First-principles data

| Formula | Case | Method | Remark | Result |
|---|---|---|---|---|
| amorphous Ga-Zn-O with Ga:Zn = 1:5 | Zn atom (bonded to 4 O; 3.71 Å from the defect) at interstitial H (charge +1; as a hydroxyl; nearest metals Ga at 2.4 Å, Zn at 2.4 Å, Zn at 2.5 Å, Ga at 2.6 Å and Zn at 2.7 Å) | HSE06 on r2SCAN geometries | such values missed their lab check; a learned potential made the glass; the sign means little, as η is near 1 | electric quadrupole interaction constant C_Q(⁶⁷Zn) -16.5 MHz |
| amorphous In-Zn-O with In:Zn = 1:2 | Zn atom (bonded to 3 O; to 4 O without the defect; 2.47 Å from the defect) at an O vacancy (charge +2; the missing O was bonded to 1 In and 3 Zn; nearest metals Zn at 1.8 Å, In at 2.5 Å, Zn at 2.5 Å, Zn at 2.6 Å and In at 3.3 Å) | r2SCAN meta-GGA | such values missed their lab check; a learned potential made the glass; includes a lasting rearrangement of the glass | electric quadrupole interaction constant C_Q(⁶⁷Zn) 51.6 MHz; EFG asymmetry parameter η 0.52 |